Calculated properties

corundum (Al2O3), Ir_Al, total magnetic moment 1 μB for q = +1 and 0 μB for q = 0 by r2SCAN (remark: such energies were too low in their lab check) → vertical emission energy for radiative capture of an electron by the defect in charge state +1 4.42 eV, vertical defect-to-conduction-band transition energy, initial charge 0 6.32 eV, vertical emission energy for radiative hole capture at charge state 0 0.83 eV, optical ionization energy (vertical) for hole detrapping from charge +1 2.73 eV
HfAl2O5 (amorphous), reaction Al-O + H2O → Al-OH + H-O of one molecule with one Al-O bond, reaction at Al in 4-fold O coordination, cleaving a representative 1.77 Å bond to O that is linked to 2 Al and 1 Hf at 113° and 142° to the cleaved bond by rev-vdW-DF2 on r2SCAN+rVV10 geometries (remark: barely checked against measurements; a learned potential made the glass; other bonds change too; probably about 0.2 eV too low, to judge by coupled cluster on molecules; the search is unsure in glasses with a metal; includes the molecule's move from another atom, where it may react more easily; the attacked bond doesn't fully break; a higher saddle may lie on the way) → transition-state energy above the molecule's lowest state beside the bond 0.83 eV
3C-SiC, Na_C, defect charge +3, Na relaxes away from the ideal site by HSE06 (remark: from a small supercell, whose images affect the defect strongly; rough, as an atom is too loosely held to be harmonic) → on-site IFC of Na (softest axis) 5.0 eV/Å², intermediate principal on-site spring constant k_mid of sodium 11.0 eV/Å², largest eigenvalue of the on-site force-constant matrix of Na 11.6 eV/Å²
N2O on unpassivated InP(110), coverage 0.68 per nm², reacted: split into N2 (unbound) and O (on P), 1 N-O bond opened by RPBE-D3//r2SCAN+rVV10 (remark: the same calculation in r2SCAN+rVV10 missed its lab check; other products may be lower) → reactive chemisorption energy, gas-phase reference (negative = exothermic) -2.20 eV
C11b MoSi2 (112)[1-10] symmetric tilt GB with P on Mo sites, 4.89 solute atoms/nm² by LAK + Landauer transport (remark: the same calculation in r2SCAN missed its lab check on pure metals' clean boundaries; may not be converged; sensitive to the cell, as the crystal has few channels) → ΔRA relative to the clean boundary 8.1 fΩ m², resistance–area product (RA) 24.5 fΩ m², 1 − T̄ (T̄ = mean electron transmission probability) 74.0 %, G/A (Landauer) 0.03021 ×10¹⁵ S/m²
O diffusion in bulk hcp Ru by RPBE (remark: the same calculation in r2SCAN missed its lab check) → Q (formation + migration) 0.99 eV
aqueous-phase ligand substitution [Co(H2O)6]²⁺ + C3H6NO2⁻ → [Co(C3H6NO2)(H2O)4]⁺ + 2 H2O, ligand, in any protonation state: L-alaninate by ωB97M-V/SMD//B3LYP-D4 with no outer waters (remark: this method missed its lab check; the method's mean absolute error on like measurements is 8.1 log units) → base-10 logarithm of the binding constant K at 25 °C 13.4, standard Gibbs energy of reaction (ΔrG°) at 25 °C -76.4 kJ mol⁻¹
BN in F-43m, S_N, defects of charge +1 at 1×10²⁰ cm⁻³, 300 K, single-mode relaxation time approximation, no scattering by free electrons or holes by r2SCAN + T-matrix and Boltzmann transport (remark: this method missed its lab check on dopants that give free carriers; the defect's scattering is probably a little low) → phonon frequency at 50% thermal conductivity accumulation 7.8 THz, phonon MFP at 50% thermal conductivity accumulation 380 nm
*AlH(CH3)2Cl + *Rh(CO)2 → *Rh(CH3)(CO)2 + *AlH(CH3)Cl on the mixed Al/Rh-terminated RhAl(110) surface by harmonic transition-state theory on r2SCAN+rVV10//rev-vdW-DF2 (remark: the same calculation in rev-vdW-DF2 missed its lab check on barriers; the barrier may be far too high, as the path may not begin at the reactant's lowest pose) → log10 of the backward rate constant in site⁻¹ s⁻¹ at 300 °C and unit coverages 3.0
N on O's site in amorphous Ga2O3, at an O site originally bonded to Ga at 1.86 Å, Ga at 1.86 Å, Ga at 1.91 Å by DD-PBE0 (remark: a learned potential made the glass; not checked against measurements, and a related check on crystals missed; a single hole may be bound too weakly; one site in one model; includes a lasting rearrangement of the glass) → (0/1+) donor level below the conduction band 1.15 eV, (0/1+) donor level above the valence band 3.83 eV
bare (100)-oriented TiN relative to amorphous Si3N4 with surface group densities of 4.3 nm⁻² for NH2 and 4.3 nm⁻² for NH, initial uptake of (2,4-dimethylpentadienyl)(ethylcyclopentadienyl)ruthenium after the inhibitor bis(dimethylamino)dimethylsilane (100 Pa; a layer with a one-molecule gap in each cell wherever it stays), at 10 Pa precursor by transition-state theory on r2SCAN+rVV10 (no better than guessing on published processes) (remark: this method missed its lab check on sticking probabilities; first steps on ideal surfaces, not a film's selectivity; one patch of a glass that a learned potential made; the limits are for a further step that takes 1 s or no time; the slab has a lower form; this approach missed its lab check on selectivity; uptake on Si3N4 may be too low; uptake on TiN(100) is rough) → lower-bound estimate of the decadic logarithm of the uptake-rate ratio of TiN(100) to Si3N4 at 150 °C -11.5, lower-bound estimate of the decadic logarithm of the uptake-rate ratio of TiN(100) to Si3N4 at 350 °C 3.8, upper limit of the common logarithm of the ratio of the uptake rate on the (100) surface of TiN to that on Si3N4 at 150 °C -3.8, upper limit of the common logarithm of the ratio of the uptake rate on the (100) surface of TiN to that on Si3N4 at 350 °C 7.6
amorphous In-Zn oxide (In:Zn = 5:1), O atom (bonded to 3 In and 1 Zn; 3.96 Å from the defect) at an O vacancy (charge +2; the missing O was bonded to 4 In; nearest metals In at 2.1 Å, In at 2.2 Å, In at 2.4 Å, In at 2.8 Å and In at 3.6 Å) by r2SCAN (remark: not checked against measurements; a learned potential made the glass; without the cell's charged background, about 0.2 eV higher per unit of positive charge; with the core hole its sign may differ) → initial-state contribution to the O 1s binding energy shift from the average over O atoms in the defect-free film 0.25 eV, O 1s BE shift (initial state only, same atom, defective minus pristine) -0.30 eV
amorphous Si3N4 film surface with NH2 and NH site densities of 4.3 and 4.3 nm⁻², respectively, reaction N-H* + MoCl5 → N-MoCl4* + HCl, at a gas pressure of 10 Pa, in a 1.16 nm² simulation cell by transition-state theory on HSE06-D3(BJ)//r2SCAN+rVV10 (remark: r2SCAN+rVV10 missed its lab check on sticking probabilities; includes a surface proton's move; its edge-sharing tetrahedra may be unusually reactive; one patch of a glass that a learned potential made; the slab has a lower form) → kB T² d ln k/dT for the reaction from the adsorbed state at 250 °C 1.51 eV, log10(k/s⁻¹) from the adsorbed state at 250 °C -2.2
gas-phase ligand-exchange reaction HfF4 + Al(CH3)2Cl → HfClF3 + Al(CH3)2F by r2SCAN-D4//ωB97X-D3(BJ) (remark: not checked against measurements) → ΔHr(T = 298 K) -1.1 kJ mol⁻¹
bare tungsten(110), tricarbonyl(trimethylenemethane)ruthenium adsorbed on a full inhibitor layer of trimethoxy(propyl)silane (bound by Si(nPr)(OMe)3 → SiC5H13O2* + CH2O* + ½ H2; 2.0 per nm²), less one molecule per cell,, cell footprint 1.48 nm² by rev-vdW-DF2//r2SCAN+rVV10 (remark: not checked against measurements; the adsorbed molecule has taken so much charge that it has all but reacted; the reference layer relaxed to a lower form) → adsorption energy for molecular (undissociated) adsorption, negative if favourable -4.01 eV
monoclinic HfO2 in P21/c, Tc on Hf's site, net spin 2 μB at charge +1 and 3 μB at charge 0 by HISS (remark: the host also self-traps holes; such values missed their lab check) → vertical emission energy for radiative hole capture at charge state 0 0.69 eV, optical ionization energy (vertical) for hole detrapping from charge +1 3.84 eV
dissociative ionization of gaseous SnF4(OH2) by electron impact to give SnF4 + H2O⁺ + 2 e⁻ by B2GP-PLYP-D3(BJ)//ωB97X-D3(BJ) (remark: not checked against measurements) → 0 K thermochemical limit for the reaction 13.17 eV
GaN in P63mc, Cu_i at the core of the mixed threading dislocation with b = 1/3⟨11-23⟩, b = (1/3)⟨11-23⟩, u = [0001], gliding on (1-100), lowest-energy core of those found, linear defect density 1/(10.4 Å) by HSE06 on r2SCAN geometries (remark: the same calculation in r2SCAN missed its lab check in Si; the core shifts or is rebuilt, so it depends on the defects' spacing; may not be converged with the cell's size; the clean core glided as it trapped holes) → Eb to the dislocation (Eb > 0 attractive), EF − E_VBM = 1 eV 3.44 eV, Eb to the dislocation (Eb > 0 attractive), EF − E_VBM = 2.79 eV 5.24 eV
amorphous InGaZnO_x (In/Ga/Zn molar ratio 5/1/6), O atom (bonded to 4 Zn at 1.90 to 2.03 Å), defect-free, melt-quenched sample 2 by r2SCAN (remark: such values missed their lab check; a learned potential made the glass) → ¹⁷O C_Q -3.56 MHz, asymmetry parameter η of the electric field gradient tensor 0.53
single gas-phase pair of neutral Fe and Ga atoms, energetically most favorable electronic state identified by scalar-relativistic r2SCAN → E_HOMO at R = 2 Å -4.19 eV, E_HOMO at R = 2.2 Å -4.34 eV
Sc–N bond cleavage in Sc(OH)2(H2O)-NHSc(OH)2(H2O) (a cluster model of ScN) by HF2⁻ in aqueous solution, 3 additional explicit water molecules, 1 M etchant, pathway in which the metal first binds the incoming group by r2SCAN-D4/SMD//B3LYP-D4 (remark: this method missed its lab check; the change with temperature is unreliable; the metal has fewer neighbors than in many solids, so may react far more easily than its film; the metal may hold too few waters; ωB97M-V's barriers on metals are below measured ones; forms with a further bridge, which can be much lower, were left out) → base-10 logarithm of the per-bond Eyring rate in s⁻¹ at 80 °C and an etchant concentration of 1 mol L⁻¹ 6.5
N on O's site with added F near the interface of amorphous SiO2 on amorphous InGaZnO4 (model 2), 1.5 Å into the amorphous InGaZnO4 from interface 1 by HSE06 (remark: one site in one model) → net spin polarization N↑ − N↓ in charge state +1 1 Bohr magnetons, maximum Hirshfeld spin moment on a single atom (N), charge state +1 0.45 Bohr magnetons
aqueous cleavage of the Si-Si bond of SiH2(OH)-SiH2PH2 (a cluster model of phosphorus-doped silicon) by HF, plus 3 explicit H2O, etchant conc. 1 M, proceeding associatively by PBE0-D3(BJ)/SMD//B3LYP-D4 (remark: this method missed its lab check) → relative Gibbs energy of the pre-reactive complex (25 °C, separated reactants as zero) 17.7 kJ mol⁻¹, G_rel of the Si–F bond-forming, H-transfer transition state TS1 (25 °C, zero at separated reactants) 61.2 kJ mol⁻¹, Gibbs free energy change for forming the intermediate adduct from the separated reactants at 25 °C 50.9 kJ mol⁻¹, G_rel of TS2 (Si–Si scission + 2 H transfers, 25 °C, zero at isolated reactants) 85.1 kJ mol⁻¹, Gibbs free energy of the product complex relative to the separated reactants at 25 °C -75.4 kJ mol⁻¹
a-InGaZnO4, H atom (neighbours Zn at 1.69 Å (which has 4 O), Ga at 2.18 Å (4 O); nearest O at 2.23 and 2.27 Å) at interstitial H (charge 0; as H on metal; nearest metals Zn at 1.7 Å, Ga at 2.2 Å, Zn at 2.8 Å, Ga at 2.8 Å and Ga at 3.0 Å) by LAK on r2SCAN geometries (remark: a learned potential made the glass; this form is never the stable one in HSE06) → integrated s spin density within the atom's PAW sphere 0.212 electrons